Simulation summary

crystal & system & functional & remark & result \\
\hline
gaseous HfF(NH3) & name: amminefluorohafnium & ωB97M-V//ωB97X-D3(BJ) & spin-contaminated & Hf 5d character of the orbital vacated on vertical ionization 85 %; Hf 6s character of the orbital vacated on vertical ionization 7 %; vacated-MO fraction outside the free atoms' occupied AO shells (vertical ionization) 8 %; RMS radius of the orbital vacated by vertical ionization 1.5 Å \\
gaseous HfCpH & name: (cyclopentadienyl)hydridohafnium & ωB97M-V//ωB97X-D3(BJ) & a ground state's spin is unsure; spin-contaminated; a structure keeps a stray imaginary mode & Hf 5d character of the orbital vacated on vertical ionization 57 %; Hf 6s character of the orbital vacated on vertical ionization 37 %; vacated-MO fraction outside the free atoms' occupied AO shells (vertical ionization) 4 %; RMS radius of the orbital vacated by vertical ionization 1.7 Å \\
gaseous HfEtCl2 & name: dichloro(ethyl)hafnium & ωB97M-V//ωB97X-D3(BJ) & - & Hf 5d character of the orbital vacated on vertical ionization 64 %; Hf 6s character of the orbital vacated on vertical ionization 29 %; vacated-MO fraction outside the free atoms' occupied AO shells (vertical ionization) 7 %; RMS radius of the orbital vacated by vertical ionization 1.6 Å \\
gaseous HfHCl2 & name: dichlorohydridohafnium & ωB97M-V//ωB97X-D3(BJ) & - & Hf 5d character of the orbital vacated on vertical ionization 65 %; Hf 6s character of the orbital vacated on vertical ionization 27 %; vacated-MO fraction outside the free atoms' occupied AO shells (vertical ionization) 8 %; RMS radius of the orbital vacated by vertical ionization 1.5 Å \\
gaseous Hf(NCO)3 & name: tris(isocyanato)hafnium & ωB97M-V//ωB97X-D3(BJ) & - & Hf 5d character of the orbital vacated on vertical ionization 59 %; Hf 6s character of the orbital vacated on vertical ionization 34 %; vacated-MO fraction outside the free atoms' occupied AO shells (vertical ionization) 7 %; RMS radius of the orbital vacated by vertical ionization 1.6 Å \\
gaseous HfCl2Br & name: bromodichlorohafnium & ωB97M-V//ωB97X-D3(BJ) & - & Hf 5d character of the orbital vacated on vertical ionization 63 %; Hf 6s character of the orbital vacated on vertical ionization 29 %; vacated-MO fraction outside the free atoms' occupied AO shells (vertical ionization) 8 %; RMS radius of the orbital vacated by vertical ionization 1.6 Å \\
gaseous Hf(SH)3 & name: tris(sulfanyl)hafnium & ωB97M-V//ωB97X-D3(BJ) & - & Hf 5d character of the orbital vacated on vertical ionization 66 %; Hf 6s character of the orbital vacated on vertical ionization 25 %; vacated-MO fraction outside the free atoms' occupied AO shells (vertical ionization) 7 %; RMS radius of the orbital vacated by vertical ionization 1.6 Å \\
gaseous HfCpH2 & name: (cyclopentadienyl)dihydridohafnium & ωB97M-V//ωB97X-D3(BJ) & - & Hf 5d character of the orbital vacated on vertical ionization 69 %; Hf 6s character of the orbital vacated on vertical ionization 18 %; C 2p character of the orbital vacated on vertical ionization 6 %; vacated-MO fraction outside the free atoms' occupied AO shells (vertical ionization) 6 %; RMS radius of the orbital vacated by vertical ionization 1.6 Å \\